chalcopyrite MgGeP2, Be atom occupying a Mg lattice site, 1/10 substitution by MS1 (remark: doubtful: it includes the strain energy of another functional's geometry) -> substitution energy E_sub 0.70 eV
fluorite-type PtSn2 (space group Fm-3m, cubic), Ga atom occupying a Pt lattice site, 1/8 substitution by r2SCAN+SOC (remark: doubtful) -> substitution energy E_sub 2.23 eV
Ag2 O4 Si1 Zn1 (space group Pc, monoclinic), Au atom occupying a Zn lattice site, 1/4 substitution by r2SCAN+rVV10 -> substitution energy E_sub 4.46 eV
Ce1 Cs1 Cu1 S3 (space group Cmcm, orthorhombic), Th atom occupying a Ce lattice site, 1/6 substitution by GGA-PBEsol -> substitution energy E_sub -0.47 eV
ordered HgS0.25Te0.75 (space group P-4m2, tetragonal), Ag atom occupying a Hg lattice site (next to 4 Te), 1/16 substitution by TM (remark: doubtful: it includes the strain energy of another functional's geometry) -> substitution energy E_sub 0.50 eV
In3B3P5As (space group P3m1), Ga substituting for B (next to 3 As and 1 P), 1 in 9 by PET-OMat-S (machine-learned potential) -> substitution energy E_sub -1.11 eV
As4 Ga4 In3 P3 (space group Cm, monoclinic), Si atom occupying a P lattice site (site 2 of 3), 1/9 substitution by DFT-LDA (remark: doubtful: it includes the strain energy of another functional's geometry) -> substitution energy E_sub 1.57 eV
Bi1 O4 Ta1 (space group P-1, triclinic), Fe atom occupying a Ta lattice site (site 1 of 2), 1/4 substitution by r²SCAN (remark: doubtful: two programs disagree under PBEsol) -> substitution energy E_sub 7.65 eV
Tl2ZrF6 (space group P-3m1), In substituting for Tl, 1 in 6 by HSE -> substitution energy E_sub 0.47 eV
rock-salt NpP, Nb atom occupying a Np lattice site, 1/16 substitution by MACE-MPA-0 (machine-learned potential) -> substitution energy E_sub 0.18 eV
C40 CrSi2 (space group P6_222, hexagonal), Ta atom occupying a Cr lattice site, 1/9 substitution by r²SCAN -> substitution energy E_sub 0.31 eV
In2 Pd1 Sn4 Sr2 (space group I4/mmm, tetragonal), La atom occupying a Sr lattice site, 1/8 substitution by PET-OMat-S (machine-learned potential) -> substitution energy E_sub -0.31 eV
CaCuIn2 (space group Cmcm), Sr substituting for Ca, 1 in 8 by r2SCAN+SOC (remark: doubtful: it includes the strain energy of another functional's geometry) -> substitution energy E_sub 0.16 eV
RuIr3 (space group P63/mmc), Mn substituting for Ru, 1 in 6 by HSE (remark: doubtful: it includes the strain energy of another functional's geometry) -> substitution energy E_sub -1.21 eV
C1 Hf6 N1 (space group P-31c, trigonal), Ti atom occupying a Hf lattice site, 1/24 substitution by HSE -> substitution energy E_sub 0.15 eV
Ga5 Rh3 (space group P-1, triclinic), Pb atom occupying a Ga lattice site (site 3 of 5), 1/20 substitution by MACE-MPA-0 (machine-learned potential) -> substitution energy E_sub 1.82 eV
CuMoO4-III (space group P-1), Co substituting for Mo, 1 in 4 by r²SCAN (remark: not the ground state) -> substitution energy E_sub 6.77 eV
Al3 Co1 Ti4 (space group Cm, monoclinic), Ir atom occupying a Co lattice site, 1/5 substitution by HSE -> substitution energy E_sub -2.12 eV
Ge3 Mg1 Rh4 Sr2 (space group C222, orthorhombic), Bi atom occupying a Ge lattice site (4-fold site), 1/9 substitution by r²SCAN -> substitution energy E_sub 0.48 eV
Ag1 La1 Zn2 (space group Fm-3m, cubic), Sn atom occupying a Zn lattice site, 1/16 substitution by r²SCAN -> substitution energy E_sub -0.34 eV
Cd1 Cu2 Sn1 Te4 (space group I-42m, tetragonal), Sr atom occupying a Cd lattice site, 1/4 substitution by GGA-PBEsol (remark: doubtful) -> substitution energy E_sub -1.44 eV
Cu2 La1 Mg6 (space group P4/mmm, tetragonal), Cd atom occupying a Mg lattice site (site 2 of 3), 1/24 substitution by BLYP (remark: doubtful: it includes the strain energy of another functional's geometry) -> substitution energy E_sub -0.40 eV
Na2BiSbO4 (space group C2), N substituting for O (3-fold site), 1 in 16 by SevenNet-0 (machine-learned potential) -> substitution energy E_sub 3.86 eV
Cd3 Mg1 O6 Zn2 (space group Pm, monoclinic), Cu atom occupying a Zn lattice site (site 1 of 2), 1/4 substitution by r²SCAN -> substitution energy E_sub 2.47 eV
N3 Nb1 Ta2 (space group P-6, hexagonal), Mo atom occupying a Nb lattice site, 1/6 substitution by PET-OMat-S (machine-learned potential) -> substitution energy E_sub 1.75 eV
As2 Ba1 O8 Zr1 (space group C2/m, monoclinic), Ge atom occupying an As lattice site, 1/8 substitution by HSE (remark: doubtful: two programs disagree under PBEsol) -> substitution energy E_sub 1.28 eV
ordered Hf0.5Zr0.25Ti0.25Se2, S atom occupying a Se lattice site (site 2 of 4) in a sheet, 1/16 substitution by r²SCAN -> substitution energy E_sub -0.36 eV
Au1 Ba1 Mg1 (space group P-6m2, hexagonal), La atom occupying a Ba lattice site, 1/8 substitution by vdW-DF3-opt2 (remark: doubtful: it includes the strain energy of another functional's geometry) -> substitution energy E_sub 0.19 eV
Pt1 S1 Se3 Ta1 (space group P3m1, trigonal), Sb atom occupying a Se lattice site (site 3 of 3), 1/12 substitution by r2SCAN+rVV10 -> substitution energy E_sub 0.89 eV
Br1 Cl3 Pd1 Tl2 (space group Amm2, orthorhombic), Cd atom occupying a Tl lattice site, 1/8 substitution by GGA-PBEsol -> substitution energy E_sub 0.97 eV
chalcopyrite CdSnP2 (space group I-42d), Rh substituting for Cd, 1 in 8 by GGA-PBEsol -> substitution energy E_sub 0.21 eV
Au2 Bi1 Sr2 (space group P4/mbm, tetragonal), Pt atom occupying an Au lattice site, 1/12 substitution by PET-MAD-S 1.6 (machine-learned potential) -> substitution energy E_sub -0.10 eV